Computed values

Cu2GaAlSe4 (space group I-42m)
functional: vdW-DF-cx
formation energy: -0.47 eV/atom

ScCo₂Sn (space group Fm3̄m, no. 225), (001) biaxial strain, ε∥ = +3%, ε⊥ = 0
functional: DFT (PBEsol)
calculated band gap: 0.00 eV